Simulation summary

CH₃ adsorbed on a CoSi(100) surface terminated by cobalt and silicon and already carrying 1.9 cyclopentadienyl ligands per square nanometer, cell cross-section 1.56 nm^2 by rev-vdW-DF2 → net Bader charge on the adsorbate -0.65 e, work function change on adsorption -0.07 eV, highest harmonic wavenumber of the adsorbate 3047 cm-1
CH₂CH₂I(ads) on Rh(111) at a preadsorbed hfac coverage of 1.3 nm⁻², 1.57 nm² cell, hfac: hexafluoroacetylacetonate by rev-vdW-DF2 (remark: an adsorbed state may be short-lived) → net Bader charge on the adsorbate 0.25 e, work function change on adsorption -0.50 eV, highest harmonic wavenumber of the adsorbate 3038 cm-1
Ni(CH3C(O)CHC(CH2)O)(acac) adsorbed on Al-terminated NiAl(100), acac: acetylacetonate by rev-vdW-DF2 (remark: some starts fell apart, so it may be short-lived) → net Bader charge on the adsorbate -5.45 e, work function change on adsorption (one adsorbate per 1.49 nm²) -0.54 eV, highest harmonic wavenumber of the adsorbate 3057 cm-1
CH₃CH₂OH on Cl-precovered Mo(110) (8.0 Cl/nm²), cell cross-section 1.12 nm^2 by rev-vdW-DF2 → net Bader charge on the adsorbate 0.03 e, work function change on adsorption -0.33 eV, highest harmonic wavenumber of the adsorbate 3055 cm-1
AlH(CH3) adsorbed on Al-terminated γ-TiAl(110) precovered with 3.7 CH3CH(CH3)O per nm², cell cross-section 1.37 nm^2 by rev-vdW-DF2 (remark: the layer rearranges into a higher form than its reference, and a lower one may exist; the search may have missed a lower arrangement of the layer) → net Bader charge on the adsorbate -0.06 e, work function change on adsorption 0.11 eV, highest harmonic wavenumber of the adsorbate 3004 cm-1
SiCl₄ adsorbed on Si-terminated tetragonal WSi₂(112) precovered with 9.6 CO per nm², cell cross-section 1.24 nm^2 by rev-vdW-DF2 (remark: the surface itself rearranges; the layer rearranges into a lower form than its reference; the layer has a lower arrangement that the search missed; the search may have missed a lower arrangement of the layer; may include a further rebuilding of the surface; the layer is metastable) → net Bader charge on the adsorbate 0.04 e, work function change on adsorption -0.19 eV, highest harmonic wavenumber of the adsorbate 597 cm-1
adsorbed MoF₂ on the Mo–Si-terminated t-MoSi₂(110) surface (t = tetragonal) by rev-vdW-DF2 → net Bader charge on the adsorbate -0.81 e, work function change on adsorption (one adsorbate per 1.25 nm²) -0.06 eV, highest harmonic wavenumber of the adsorbate 510 cm-1
atomic F adsorbed on Al/Rh-terminated RhAl(110) precovered with 6.9 Al(CH3) per nm², 1.01 nm² cell by rev-vdW-DF2 (remark: the surface itself rearranges; the layer rearranges into a higher form than its reference, and a lower one may exist) → net Bader charge on the adsorbate -0.92 e, work function change on adsorption 0.41 eV, highest harmonic wavenumber of the adsorbate 511 cm-1
O₂ on vicinal-silanol-terminated α-quartz SiO₂(10-10) (7.6 silanols per nm²), molecular adsorbate, areal density 0.76 nm⁻² by r2SCAN+rVV10 → net Bader charge on the adsorbate -0.01 e, vacuum level shift on adsorption -0.03 eV, magnitude of the adsorbate's Hirshfeld spin moment 1.98 μB
IrF6 adsorbed on Ir(111) precovered with 21.3 B per nm², 1.03 nm² cell by rev-vdW-DF2 (remark: the surface itself rearranges; an adsorbed state may be short-lived; the search may have missed a lower arrangement of the layer) → net Bader charge on the adsorbate -2.13 e, work function change on adsorption 1.59 eV, highest harmonic wavenumber of the adsorbate 649 cm-1
RuO₄* on CsCl-structured RuSi(110), Ru/Si-terminated, precovered with 12.3 H nm⁻², cell cross-section 0.97 nm^2 by rev-vdW-DF2 (remark: the surface itself rearranges; the layer rearranges into a higher form than its reference, and a lower one may exist; an adsorbed state may be short-lived) → net Bader charge on the adsorbate -3.88 e, work function change on adsorption 0.30 eV, highest harmonic wavenumber of the adsorbate 629 cm-1
SiHI₂ adsorbed on a MnP-type RhSi(011) slab (axes b < a < c), Si-terminated and precovered with 8.2 I per nm², cell cross-section 1.58 nm^2 by rev-vdW-DF2 (remark: the layer rearranges into a higher form than its reference, and a lower one may exist) → net Bader charge on the adsorbate 0.00 e, work function change on adsorption -0.01 eV, highest harmonic wavenumber of the adsorbate 2106 cm-1
RuO(OH) on the Al/Ru-terminated (110) surface of RuAl by rev-vdW-DF2 → net Bader charge on the adsorbate -1.87 e, work function change on adsorption (one adsorbate per 1.01 nm²) -0.27 eV, highest harmonic wavenumber of the adsorbate 3633 cm-1
SiH2CH3 adsorbed on Si-terminated PtSi(011) (axes b < a < c) precovered with 3.8 CH2CHCH2 per nm², cell cross-section 1.58 nm^2 by rev-vdW-DF2 → net Bader charge on the adsorbate 0.09 e, work function change on adsorption 0.09 eV, highest harmonic wavenumber of the adsorbate 3029 cm-1
MoO₂Br₂ adsorbed on the Si-terminated Mo₃Si(110) surface precovered with 20.7 Si atoms/nm², cell cross-section 1.35 nm^2 by rev-vdW-DF2 (remark: the surface itself rearranges; the layer rearranges into a lower form than its reference; an adsorbed state may be short-lived; the layer is metastable) → net Bader charge on the adsorbate -2.22 e, highest harmonic wavenumber of the adsorbate 680 cm-1
CO₂/CO-covered δ-Ni₂Si(100) (b < a < c, Ni-terminated, 5.7 CO/nm²), cell cross-section 1.05 nm^2 by rev-vdW-DF2 → net Bader charge on the adsorbate -0.03 e, work function change on adsorption -0.06 eV, highest harmonic wavenumber of the adsorbate 2333 cm-1
TaF₅ adsorbed on Si-terminated TaSi₂(10-12) precovered with 6.5 I per nm², cell cross-section 1.53 nm^2 by rev-vdW-DF2 (remark: the surface itself rearranges; an adsorbed state may be short-lived; the search may have missed a lower arrangement of the layer) → net Bader charge on the adsorbate -0.20 e, work function change on adsorption 0.46 eV, highest harmonic wavenumber of the adsorbate 683 cm-1
EtOH adsorbed on Ge(110), with one H on each top Ge atom, coverage 0.74 per nm², intact by r2SCAN+rVV10 → net Bader charge on the adsorbate -0.02 e, vacuum level shift on adsorption -0.07 eV
AlI3 adsorbed on Al-terminated Al3Ti(110) precovered with 6.4 I per nm², 1.4 nm² cell by rev-vdW-DF2 (remark: the layer rearranges into a higher form than its reference, and a lower one may exist; an adsorbed state may be short-lived; it may split as it lands; the layer has a lower arrangement that the search missed) → net Bader charge on the adsorbate -0.78 e, work function change on adsorption 0.10 eV, highest harmonic wavenumber of the adsorbate 286 cm-1
Si2Cl6 adsorbed on bare GaN(10-10), coverage 1.01 per nm², intact by r2SCAN+rVV10 (remark: partly dissociated, with a bond stretched by over 18%; at best metastable, as a reacted form is lower in r2SCAN+rVV10) → net Bader charge on the adsorbate 0.13 e, vacuum level shift on adsorption 0.05 eV
Ti(NMe2)4 adsorbed on hydroxylated bixbyite In2O3(111), with 3.4 bridging OH per nm², molecular adsorbate, areal density 0.56 nm⁻² by r2SCAN+rVV10 (remark: a bond of the surface opens) → net Bader charge on the adsorbate 0.13 e, vacuum level shift on adsorption -0.44 eV
SiH3SiH2SiH2 adsorbed on Si-terminated NiSi2(111) precovered with 8.7 Cl per nm², 1.15 nm² cell by rev-vdW-DF2 (remark: the surface itself rearranges; the layer rearranges into a higher form than its reference, and a lower one may exist) → net Bader charge on the adsorbate 0.27 e, work function change on adsorption -0.32 eV, highest harmonic wavenumber of the adsorbate 2190 cm-1
Ru(cyclo[CH₂CHCHCHCHCH]) adsorbate on O-covered Ru(10-15) at 11.8 O atoms per nm², cell cross-section 1.35 nm^2 by rev-vdW-DF2 (remark: the layer rearranges into a higher form than its reference, and a lower one may exist; the search may have missed a lower arrangement of the layer) → net Bader charge on the adsorbate 0.56 e, work function change on adsorption -1.19 eV, highest harmonic wavenumber of the adsorbate 3112 cm-1
NF3 adsorbed on Si(111), with one Cl on each top Si atom, coverage 0.87 per nm², intact by r2SCAN+rVV10 → net Bader charge on the adsorbate -0.01 e, vacuum level shift on adsorption -0.08 eV